r2SCAN predicts that Sn substituting for Si (site 1 of 3) in Ta5Si3 (Fmmm) (1 in 12) has a unit-cell parameter a of 9.289 Å, a lattice parameter b of 9.298 Å, a cell parameter along the c axis of 11.89 Å, a mean distance between the dopant and its 10 nearest neighbours of 2.857 Å and a relative variation of the volume per atom of 1.661 %.
PBEsol gives Sc$_{3}$GaO (Cmcm, No. 63) a wavenumber of the lowest-lying optical phonon at the Brillouin zone centre (negative if imaginary) of 110.8 cm^-1.
PBEsol+DMFT gives the (010) surface of CsVSSe2 (P-1) (13.1 Å film) a max. long-lived d moment (PM state) of 1.428 μB and an instantaneous d-shell moment (maximum over sites) of 2.171 μB.
HSE06 gives the $\mathrm{Hg_{Zn}}$ defect in zinc molybdenum oxide (ZnMoO$_{4}$) (P2/c, No. 13) (on 1 of 4 sublattice sites) (remark: doubtful: it relaxed to a cell whose proportions differ from the given one's by over 8%) a substitutional energy of 2.96 eV.
r2SCAN predicts that the neutral $\mathrm{Lu_{Sc}}$ defect in a sheet of LuScS$_{2}$Br$_{2}$ (supercell of 36 atoms) (remark: doubtful) has a CBM depth below vacuum of 4.34 eV.
PBEsol gives Cu$_{4}$Bi$_{4}$Hf$_{2}$O$_{8}$Se$_{3}$S (Amm2, No. 38) (remark: doubtful: the cell and its end members may not have kept one structure) a formation energy referenced to the I4/mmm phases of Cu$_{2}$Bi$_{2}$HfO$_{4}$Se$_{2}$ and Cu$_{2}$Bi$_{2}$HfO$_{4}$S$_{2}$ of 1.415 meV atom⁻¹.
r2SCAN gives Hf$_{3}$B$_{2}$Bi (P6$_{3}$/mmc, No. 194) a unit-cell parameter a of 3.486 Å and a cell parameter along the c axis of 20.03 Å.
r2SCAN predicts that Ga2Al4P5Se (Cm) (close pair) has a defect pairing energy (negative when pairing is favourable) of 0.146 eV.
rVV10 predicts that a neutral Cl interstitial in MnCl4 (C2/c) (30-atom cell) has a total magnetic moment per cell of 19 μB and a maximum local spin moment of 3.432 μB.
HSEsol predicts that the (1 0 0) surface of Cd$_{2}$Hg$_{2}$ZnTe$_{5}$ (I$\bar{4}$m2, No. 119) (9.1 Å thick) has an IP of 5.56 eV.
PBEsol gives the $\mathrm{Ni_{Fe}}$ defect in Zr$_{5}$Fe$_{2}$Pd (I4/mcm, No. 140) (on 1 of 8 sublattice sites) a substitutional energy of -0.42 eV.
MGGAC predicts that the (100) surface of SrRuRhSi2 (I-4m2) (8.3 Å film) has a theoretical band-gap energy of 0.00 eV.